First-principles data

Crystal & Space group & Case & Functional & Result \\
\hline
tetragonal Ag$_{5}$InSn & P4/mmm & - & DFT (PBEsol) & DOS within ~0.4 eV of E$_{F}$ 0.365 states/eV per atom \\
orthorhombic SnGe$_{6}$S$_{5}$Te$_{2}$ & Imm2 & - & DFT (PBEsol) & volume per atom 22.3 Å3/atom \\
tetragonal CsCaP & P4/nmm & potassium incorporated on the calcium sublattice, 1 out of 8 & r2SCAN+rVV10 & ΔE$_{sub}$ 2.85 eV \\
tetragonal CrMn$_{2}$Si & P4/mmm & neutral vacant silicon site, 32-atom supercell & r2SCAN meta-GGA & DOS within ~0.4 eV of E$_{F}$ 0.762 states/eV per atom \\